Computed values

When ZnSiN2 in R3m is calculated with CAM-B3LYP, the calculated band-gap energy is 5.4 eV.